Calculated properties

According to DFT (r2SCAN), Cs₂₈HgZn₇P₁₄ (R3̄) has a mean sound velocity (Debye average) of 1.44 km/s, a maximum speed of sound in any direction of 2.95 km/s, a slowest speed of sound in any crystal direction of 1.05 km/s, a longitudinal acoustic impedance of the polycrystalline aggregate of 9.3 MRayl and a κ_min (Cahill, 300 K) of 0.23 W/mK.

At the DFT (r2SCAN) level, ZrSnO₄ (Pmmm) shows a mean sound velocity (Debye average) of 4.37 km/s, a maximum speed of sound in any direction of 8.61 km/s, a slowest speed of sound in any crystal direction of 2.50 km/s, a longitudinal acoustic impedance of the polycrystalline aggregate of 45.3 MRayl and a κ_min (Cahill, 300 K) of 1.26 W/mK.

At the r2SCAN+D4 level, Tm₂CdO₂Cl₄ (P3̄m1) shows a mean sound velocity (Debye average) of 1.69 km/s, a maximum speed of sound in any direction of 4.41 km/s, a slowest speed of sound in any crystal direction of 1.07 km/s, a longitudinal acoustic impedance of the polycrystalline aggregate of 17.5 MRayl and a κ_min (Cahill, 300 K) of 0.47 W/mK.

At the DFT (r2SCAN) level, MgGeTeO6 (P42nm) shows a mean sound velocity (Debye average) of 4.96 km/s, a maximum speed of sound in any direction of 8.80 km/s, a slowest speed of sound in any crystal direction of 3.18 km/s, a longitudinal acoustic impedance of the polycrystalline aggregate of 45.2 MRayl and a κ_min (Cahill, 300 K) of 1.48 W/mK.

At the DFT (r2SCAN) level, RaSiO₃ (P1̄) shows a mean sound velocity (Debye average) of 2.11 km/s, a maximum speed of sound in any direction of 4.55 km/s, a slowest speed of sound in any crystal direction of 1.32 km/s, a longitudinal acoustic impedance of the polycrystalline aggregate of 22.9 MRayl and a κ_min (Cahill, 300 K) of 0.61 W/mK.

At the r2SCAN+U level, Ba₁₀HgPtV₆O₂₄ (P3) shows a mean sound velocity (Debye average) of 2.41 km/s, a maximum speed of sound in any direction of 4.53 km/s, a slowest speed of sound in any crystal direction of 2.03 km/s, a longitudinal acoustic impedance of the polycrystalline aggregate of 21.7 MRayl and a κ_min (Cahill, 300 K) of 0.64 W/mK.

At the DFT (r2SCAN) level, CaGa₂AlON₃ (P6₃mc) shows a mean sound velocity (Debye average) of 5.21 km/s, a maximum speed of sound in any direction of 8.82 km/s, a slowest speed of sound in any crystal direction of 4.44 km/s, a longitudinal acoustic impedance of the polycrystalline aggregate of 37.9 MRayl and a κ_min (Cahill, 300 K) of 1.41 W/mK.

At the DFT (r2SCAN) level, Be₂GeS₄ (P4̄2m) shows a mean sound velocity (Debye average) of 4.55 km/s, a maximum speed of sound in any direction of 7.43 km/s, a slowest speed of sound in any crystal direction of 3.31 km/s, a longitudinal acoustic impedance of the polycrystalline aggregate of 20.6 MRayl and a κ_min (Cahill, 300 K) of 1.06 W/mK.

According to DFT (r2SCAN), Mg₄CdS₅ (R3̄m) has a mean sound velocity (Debye average) of 4.34 km/s, a maximum speed of sound in any direction of 6.74 km/s, a slowest speed of sound in any crystal direction of 3.80 km/s, a longitudinal acoustic impedance of the polycrystalline aggregate of 22.5 MRayl and a κ_min (Cahill, 300 K) of 1.00 W/mK.

According to r2SCAN+U, CdZn3Ni4Pd2Pt2O16 (C2) has a mean sound velocity (Debye average) of 3.06 km/s, a maximum speed of sound in any direction of 6.02 km/s, a slowest speed of sound in any crystal direction of 2.37 km/s, a longitudinal acoustic impedance of the polycrystalline aggregate of 43.4 MRayl and a κ_min (Cahill, 300 K) of 1.07 W/mK.

At the DFT (r2SCAN) level, Ti5Ni4CuGaGe4 (R3m) shows a mean sound velocity (Debye average) of 4.05 km/s, a maximum speed of sound in any direction of 6.54 km/s, a slowest speed of sound in any crystal direction of 3.37 km/s, a longitudinal acoustic impedance of the polycrystalline aggregate of 42.4 MRayl and a κ_min (Cahill, 300 K) of 1.07 W/mK.

According to DFT (r2SCAN), Cs₂SmReN₄ (Pmn2₁) has a mean sound velocity (Debye average) of 2.05 km/s, a maximum speed of sound in any direction of 4.11 km/s, a slowest speed of sound in any crystal direction of 1.33 km/s, a longitudinal acoustic impedance of the polycrystalline aggregate of 22.7 MRayl and a κ_min (Cahill, 300 K) of 0.50 W/mK.

At the DFT (r2SCAN) level, K2SiS4 (P-1) shows a mean sound velocity (Debye average) of 2.41 km/s, a maximum speed of sound in any direction of 4.39 km/s, a slowest speed of sound in any crystal direction of 1.71 km/s, a longitudinal acoustic impedance of the polycrystalline aggregate of 8.1 MRayl and a κ_min (Cahill, 300 K) of 0.49 W/mK.

According to DFT (r2SCAN), Li₃Ag₅Si₄P₈ (P2) has a mean sound velocity (Debye average) of 3.22 km/s, a maximum speed of sound in any direction of 6.21 km/s, a slowest speed of sound in any crystal direction of 2.14 km/s, a longitudinal acoustic impedance of the polycrystalline aggregate of 23.1 MRayl and a κ_min (Cahill, 300 K) of 0.82 W/mK.

According to r2SCAN+rVV10, TlBi₃Te₂I₆ (C2) has a mean sound velocity (Debye average) of 1.04 km/s, a maximum speed of sound in any direction of 2.19 km/s, a slowest speed of sound in any crystal direction of 0.75 km/s, a longitudinal acoustic impedance of the polycrystalline aggregate of 10.7 MRayl and a κ_min (Cahill, 300 K) of 0.17 W/mK.

At the DFT (r2SCAN) level, 3R-CuAlO₂ shows a mean sound velocity (Debye average) of 4.48 km/s, a maximum speed of sound in any direction of 10.79 km/s, a slowest speed of sound in any crystal direction of 2.85 km/s, a longitudinal acoustic impedance of the polycrystalline aggregate of 39.7 MRayl and a κ_min (Cahill, 300 K) of 1.45 W/mK.

According to r2SCAN+rVV10, In₇As₅S₃ (R3m) has a mean sound velocity (Debye average) of 2.38 km/s, a maximum speed of sound in any direction of 4.28 km/s, a slowest speed of sound in any crystal direction of 1.70 km/s, a longitudinal acoustic impedance of the polycrystalline aggregate of 20.1 MRayl and a κ_min (Cahill, 300 K) of 0.48 W/mK.

At the r2SCAN+rVV10 level, Zn₂InPS₂ (Cmc2₁) shows a mean sound velocity (Debye average) of 3.05 km/s, a maximum speed of sound in any direction of 5.65 km/s, a slowest speed of sound in any crystal direction of 2.48 km/s, a longitudinal acoustic impedance of the polycrystalline aggregate of 22.8 MRayl and a κ_min (Cahill, 300 K) of 0.71 W/mK.

At the DFT (r2SCAN) level, Li₂Ta₂TeO₉ (R3c) shows a mean sound velocity (Debye average) of 4.36 km/s, a maximum speed of sound in any direction of 7.18 km/s, a slowest speed of sound in any crystal direction of 3.53 km/s, a longitudinal acoustic impedance of the polycrystalline aggregate of 49.1 MRayl and a κ_min (Cahill, 300 K) of 1.37 W/mK.

At the DFT (r2SCAN) level, W₂Be₂C₃ (P6₃/mmc) (remark: metallic, and in good metals electrons carry most of the heat) shows a mean sound velocity (Debye average) of 5.36 km/s, a maximum speed of sound in any direction of 7.93 km/s, a slowest speed of sound in any crystal direction of 4.59 km/s, a longitudinal acoustic impedance of the polycrystalline aggregate of 88.9 MRayl and a κ_min (Cahill, 300 K) of 1.65 W/mK.

At the DFT (r2SCAN) level, Si₅C₂N₄ (P31m) shows a mean sound velocity (Debye average) of 7.74 km/s, a maximum speed of sound in any direction of 12.29 km/s, a slowest speed of sound in any crystal direction of 6.44 km/s, a longitudinal acoustic impedance of the polycrystalline aggregate of 35.3 MRayl and a κ_min (Cahill, 300 K) of 1.68 W/mK.